## Ga5AlN3Sb3 (Cm)
r2SCAN results
mean atomic volume: 18 Å³/atom